ordered Ga0.5In0.5As0.5Sb0.5 (space group P3m1), neutral In-on-Sb antisite defect (next to 3 Ga and 1 In), 36-atom cell, from the pure elements by RPBE+D3 (remark: doubtful: it includes the strain energy of another functional's geometry) => E_form 1.25 eV
Nb2CuAl (space group Pmmm), neutral H interstitial, 32-atom cell, from the pure elements by GGA-PBEsol => E_form -0.54 eV
Ta6C2N (space group P312), neutral N interstitial, 27-atom cell, from the pure elements by optB88-vdW (remark: doubtful: it includes the strain energy of another functional's geometry) => E_form -0.83 eV
ScNi2Si2 (space group I4/mmm), neutral Ni-on-Si antisite defect, 25-atom cell, from the pure elements by PET-OMat-S (machine-learned potential) => E_form 1.26 eV
β-AlH3, neutral H vacancy, 64-atom cell, Al-rich by r2SCAN+D3(BJ) (remark: doubtful: it includes the strain energy of another functional's geometry) => E_form 1.37 eV
rutile-type IrO2, neutral O vacancy, 24-atom cell, O-rich by r2SCAN+rVV10 (remark: doubtful: it includes the strain energy of another functional's geometry) => E_form 3.75 eV
BiSb3Te6, neutral Te vacancy (site 6 of 6) in a sheet, 20-atom cell, from the pure elements by GGA-PBEsol => E_form 1.29 eV
pyrite IrTe2, neutral Te-on-Ir antisite defect, 24-atom cell, Te-rich by GGA-PBE => E_form 2.27 eV
In3AlO6 (space group R3), neutral Al vacancy, 40-atom cell, from the pure elements by vdW-DF-C09 (remark: doubtful: it includes the strain energy of another functional's geometry) => E_form 13.08 eV
GeSb2Se2Te2 (space group R3m), neutral Te vacancy (next to 6 Sb), 28-atom cell, from the pure elements by MACE-MPA-0 (machine-learned potential) (remark: doubtful: it includes the strain energy of another functional's geometry) => E_form 1.26 eV
In2Ga2AlP5 (space group Cm), neutral Li interstitial, 30-atom cell, from the pure elements by RPBE (remark: doubtful: it includes the strain energy of another functional's geometry) => E_form 0.59 eV
ordered Mo0.5W0.5S2 (space group P-6m2), neutral O interstitial, 24-atom cell, from the pure elements by rSCAN (remark: doubtful: it includes the strain energy of another functional's geometry) => E_form 1.78 eV